## Al4Ag5 [Immm], biaxially strained by -2.4% in the (010) plane
r2SCAN meta-GGA results
density of states N(E) averaged over approximately E_F ± 0.2 eV: 0.312 states/eV per atom
E_strained − E_unstrained: 1.929 meV/atom
mean in-plane stress (negative in compression): -1.060 GPa

## AlNiPt2Co2 [C2/m], +1.5% uniaxial deformation along [001]
r2SCAN meta-GGA results
remark: doubtful: the cells may be in different spin or electronic states, so their differences needn't come from the stated change
density of states N(E) averaged over approximately E_F ± 0.2 eV: 0.834 states/eV per atom
near-E_F spin polarization: -60.27 %
largest local spin magnetic moment μ_spin: 1.884 μB